First-principles data

1. In2Al2NAs3 [Pmm2, No. 25], -2% strain applied along the [001] axis: HSE06 (remark: doubtful) computed E_g 0.2 eV